Crystal, Space group, Method, Calculated band gap E_g [eV]
CdHg5Se2Te4, Cm, DFT (LDA), 0.00
Ti3Ag, Pm-3n, r2SCAN-L, 0.00
TiAgSn, "P63/mmc, #194", hybrid DFT (HSE06), 0.00
ordered CaS0.5Te0.5, "P4/mmm, #123", hybrid DFT (HSE06), 2.66